Simulation summary

| Crystal | Space group | System | lab value | Theory | Remark | ΔEf [eV per atom] |
|---|---|---|---|---|---|---|
| In₂GaSb₃ | P3m1, #156 | - | - | PBE+D3 | - | -0.1 |
| CuGe₂ | I4/mmm, #139 | - | - | PBE | doubtful: it includes the strain energy of another functional's geometry | 0.3 |
| Ga2BN2Sb | P3m1 | - | - | LAK | doubtful: it includes the strain energy of another functional's geometry | 0.0 |
| HfWN₂ | P3̄m1, #164 | - | - | MACE-MPA-0 (machine-learned potential) | - | -0.7 |
| YAl₃O₆ | C2/m, #12 | - | - | PBEsol | doubtful: it includes the strain energy of another functional's geometry | -3.1 |
| ordered InP₀.₈₇₅As₀.₁₂₅ | Cm, #8 | - | - | PBE | - | -0.2 |
| FeVO3F | Cmc21 | - | - | PBE+U | - | -2.3 |
| CdSnTe₂ | P6̄m2, #187 | - | - | LDA | doubtful: it includes the strain energy of another functional's geometry | -0.1 |
| PdNi₃Ge₄ | Pm, #6 | - | - | PET-OMat-S (machine-learned potential) | - | -0.3 |
| ZrMn₆Al₆ | Immm, #71 | - | - | PBE | - | -0.3 |
| spinel LiV₂O₄ | - | started as Imma | - | PBEsol | doubtful: it includes the strain energy of another functional's geometry | -2.3 |
| TiRu₂Al | P4/mmm, #123 | - | - | PBE | doubtful: it includes the strain energy of another functional's geometry | -0.7 |
| BaZnOS | Cmcm | - | - | MACE-MPA-0 (machine-learned potential) | - | -1.8 |
| InGaSe₂Te | R3m, #160 | - | - | r2SCAN+D3(BJ) | - | -0.4 |
| alpha-SnSe | - | - | formation enthalpy -88.7 kJ/mol (298.15 K) | SevenNet-0 (machine-learned potential) | doubtful: it includes the strain energy of another functional's geometry | -0.4 |
| La₂ZnMo₃O₁₀ | I4̄m2, #119 | - | - | PBE | - | -2.2 |
| Sn₆GePb₉ | R3m, #160 | - | - | RPBE | - | 0.2 |
| LiCo₂Sn₆ | P4/mbm, #127 | - | - | PBE | - | -0.1 |
| CaHfCu7Hg3 | Pm | - | - | PBEsol | - | 0.0 |
| ordered W₀.₇₅Mo₀.₂₅O₃ | P4/mmm, #123 | - | - | PBE | - | -2.1 |
| Na2ClI | R-3m | - | - | PET-OMat-S (machine-learned potential) | - | -1.6 |
| TaSbSe₅ | I4mm, #107 | - | - | PBE | - | 0.0 |
| Li₅HfNAs₂ | P4/mmm, #123 | - | - | r²SCAN | doubtful: it includes the strain energy of another functional's geometry | -0.9 |
| In₅Ga₂Sb₇ | R3m, #160 | - | - | AM05 | doubtful: it includes the strain energy of another functional's geometry | -0.1 |
| In₄C₂TeSe | R3m, #160 | - | - | PBEsol | - | 0.4 |
| Ga3AlP2As2 | Cm | - | - | AM05 | doubtful: it includes the strain energy of another functional's geometry | -0.4 |
| TaNbP2 | Pmm2 | Pmm2 order with 25% unlike pairs | - | r²SCAN | - | -1.1 |
| Hf4C3N | Pm-3m | - | - | LDA | - | -1.4 |
| Ca₃TiCAs₂ | P6̄m2, #187 | - | - | PBEsol | - | -0.4 |
| ordered ZnSe₀.₈Te₀.₂ | I4̄m2, #119 | - | - | WC | doubtful: it includes the strain energy of another functional's geometry | -0.6 |
| Pd₃NiSi₈ | Cmmm, #65 | - | - | SevenNet-l3i5 (machine-learned potential) | - | -0.3 |
| NbVS₅ | Pmn2₁, #31 | - | - | PBE | - | -0.6 |